Computed values

PtPd₄Mg₅ (P4/mmm, tetragonal)
functional: DFT-r2SCAN
unit cell dimension a: 3.041 angstrom
cell parameter along the c axis: 16.86 angstrom
mass density: 7.910 g/cm3
average nearest-neighbor distance: 2.726 angstrom
shortest Pd–X distance (X in the first shell): 2.725 angstrom
longest Pd bond length in the first coordination shell: 3.375 angstrom